[TM] Cd2OTe(110) surface (space group #122), 4.1 Å film: calculated minimum direct energy gap = 1.956 eV
[HSE06+D3(BJ)] La2SeSTe4 (space group #38), two-dimensional crystal, 1 layer (remark: doubtful: it includes the strain energy of another functional's geometry): E_form = -1.38 eV per atom
[r2SCAN0] Sn2BiSbSe6 (space group #146) (remark: doubtful: it includes the strain energy of another functional's geometry): mixing energy relative to SnBiSe3 and SnSbSe3 in the R-3 structure = 0.724 meV per atom
[DFT (PBEsol)] Pb4SnSe4Te(11-20) surface (space group #166), 8.7 Å film: surface energy σ = 0.34 J m-2
[SG4] In2GaTeSe2 (space group Cm), sheet, 2 layers (remark: doubtful): electron affinity χ = 4.01 eV
[rev-vdW-DF2] Hf2TiSSe5 (space group #156), arsenic substituting for sulfur, 1 in 4 (remark: doubtful: it includes the strain energy of another functional's geometry): substitution energy = 2.58 eV
[DFT (PBEsol)] TaSn(001) surface (space group #198), 10.8 Å film: surface energy σ = 1.54 J m-2
[r2SCAN meta-GGA] V3Pd2 (space group I4/mmm): electronic DOS in a window of about ±0.4 eV centered on the Fermi energy = 0.856 states/eV per atom
[DFT-LDA] H2MgHgO2F2 (space group #6): E_form = -2.08 eV per atom
[r2SCAN+rVV10] ScNiSn (space group #189): electronic DOS in a window of about ±0.4 eV centered on the Fermi energy = 0.366 states/eV per atom
[rVV10] AlCl3 (space group #148), two-dimensional crystal, 1 layer: electron affinity χ = 2.66 eV
[r2SCAN meta-GGA] L12 ZrAl3(111) surface, 7.1 Å film: WF = 4.53 eV; vs measured: ZrAl3 (phase not stated): work function 3.31 eV (1400 K, approximate)